We ran LDA on PdCo$_{3}$Fe$_{4}$ (Im$\bar{3}$m) and found that its net magnetization is 2.04 Bohr magnetons per atom.

When β-MnNi is calculated with PBE, the net magnetization is 2.19 Bohr magnetons per atom.

We ran RPBE on Ni$_{5}$Lu (P6/mmm) ([0001], [11$\bar{2}$0] shear strain component = +1.12%) and found that its net magnetization is 0.28 Bohr magnetons per atom.

We ran PBEsol on Ce₂MnN₂Cl₂ (I4/mmm, no. 139) (remark: doubtful) and found that its net magnetization is 0.22 Bohr magnetons per atom.